Simulation summary

According to DFT-PBEsol, the (001) lead(II) oxide surface (P212121) (d_slab = 13.0 Å) has an electron affinity of 3.06 eV.
According to OFR2, Y2Fe2CSi2 (C2/m) (remark: doubtful: it includes the strain energy of another functional's geometry) has a formation energy per atom of -0.73 eV per atom.
At the DFT-r2SCAN level, a zinc atom occupying an aluminum lattice site (Zn_Al) (12-fold site) in Ti2Co3Al3 (P4mm) (substitution level 1/12) shows an a of 3.757 Å, a lattice parameter c of 7.423 Å, a mean dopant–neighbour distance over the 12 closest atoms of 2.739 Å and a relative change in volume per atom of -0.245 %.
According to r²SCAN+rVV10, a lithium atom occupying a molybdenum lattice site (Li_Mo) in Mo2GaC MAX phase (substitution level 1/16) has a DOS within ~0.4 eV of EF of 0.499 states/eV per atom.
According to BEEF-vdW, Ba2AuO2I (R-3m) has a C33 of 58.45 GPa, a C44 of 11.03 GPa, a Hill-averaged Poisson ratio of 0.333, a vL (polycrystal) of 3.016 km/s, a polycrystalline shear wave velocity of 1.510 km/s and a Debye temperature from elastic constants of 162.1 K.
At the TM level, hexagonal magnesium diboride shows a DOS within ~0.4 eV of EF of 0.218 states/eV per atom.
According to r²SCAN+rVV10, a two-dimensional (2D) nanosheet of Na2TcI6 (R-3) (N = 2 layers) has a calculated bandgap of 0.00 eV.
At the MS-PBEl level, the (001) surface of Ti4Pd (I4/mmm) (8.5 Å film) shows a DOS within ~0.2 eV of EF of 1.052 states/eV per atom.
At the DFT-PBEsol level, a (111) surface slab of EuPd3 (thickness ~7 Å, Y replacing the outermost Eu atoms) shows an average nearest-neighbour interatomic distance of 2.840 Å, a distance between the outermost atomic planes of 4.691 Å and a substituent–host NN distance in the slab of 2.881 Å.
At the DFT-r2SCAN level, silver indium telluride (Pmn21) shows an a of 4.629 Å, a lattice constant b of 9.171 Å, a lattice parameter c of 6.469 Å, a mass per unit volume of 5.779 g/cm3, an average nearest-neighbour interatomic distance of 2.763 Å and an average nearest-neighbor distance around Ag (CN = 4) of 2.787 Å. In the lab, AgInTe2 (chalcopyrite, I-42d) shows a density of 6.12 g/cm³ (X-ray).
According to DFT-r2SCAN, Mg substituting for V in LiVSe2 (R3m) (1 in 7) has a calculated E_gap (HOMO-LUMO) of 0.000 eV.
According to DFT (LDA), BaCa3O4 (Pm-3m) has an atomic volume of 15.2 A^3/atom.
According to r²SCAN+rVV10, a two-dimensional (2D) nanosheet of SnGeSe4 (P2/m) (N = 2 layers) has a VBM depth below vacuum of 6.07 eV.
At the HISS level, the (100) potassium orthovanadate surface (I-42m) (d_slab = 13.9 Å) shows an electron affinity of 1.42 eV.
According to DFT-r2SCAN, the (010) GaAlBAs3 surface (Cm) (d_slab = 9.4 Å) has an electron affinity of 4.30 eV.
According to DFT-r2SCAN, the (110) Ca2RuRhO6 surface (C2/m) (d_slab = 5.9 Å) (remark: doubtful: it includes the strain energy of another functional's geometry) has a surface energy γ of 1.61 J m⁻².